DFT results

Q: What does GGA-PBEsol give for neutral Sn on the Mn site (Sn_Mn) in rhombohedral MnB₂SnO₆ [R3̄, No. 148] (40-atom simulation cell)?
A: The total spin magnetic moment of the cell is 15 μ_B and the highest spin moment of any atom is 4.332 μ_B.

Q: What does HSE give for the (110) surface of WMoSi2 [P4mm] (8.9 Å film) (remark: doubtful: it includes the strain energy of another functional's geometry)?
A: The surface energy γ is 2.46 J/m^2.

Q: What does vdW-DF-C09 give for an atomically thin sheet of monoclinic Sb₄S₂SeTe₃ [Cm, No. 8] (layer count 1) (remark: doubtful: it includes the strain energy of another functional's geometry)?
A: The formation enthalpy is -0.12 eV/atom.

Task: estimate the r²SCAN result for tetragonal Ni₄Pd₃Co [I4/mmm, No. 139].
Answer: mean atomic volume 12.4 Å³/atom